DFT results

| compound | system | theory | remark | Bader atomic charge Q of the attacked silicon centre [e] | atoms-in-molecules (AIM) net charge of the leaving hydrogen [e] | Bader charge of the bromine from the molecule [e] | Bader effective charge of the H atom that undergoes transfer [e] |
|---|---|---|---|---|---|---|---|
| Si40C44H60 model of a-SiC:H at 42 at% H | reaction Si-H + HBr → Si-Br + H2 of one molecule with one Si-H bond, at one 1.5 Å bond picked for a low transition state, with the attacked Si bonded to 1 H and 3 C, and the leaving H to 1 Si, with the molecule beside it, before it reacts | r²SCAN+rVV10 | the glass is a bond-switching model | 2.65 | -0.64 | -0.25 | 0.19 |